DFT results

Within r2SCAN, WV6N7 (R-3) is found to have a density of states N(E) averaged over approximately E_F ± 0.4 eV of 0.670 states/eV per atom.